crystal	symmetry	method	maximum polar-mode LO frequency ω_LO [cm-1]
Ba5P2OS	Cmc21	r2SCAN and r2SCAN+rVV10	378
double perovskite Ca3ReO6	-	PBEsol+U	727
stannite Cu2FeSnS4	-	r2SCAN and PBEsol+U	339
Sr4Al6O12Se	I-43m	DFT (r2SCAN)	929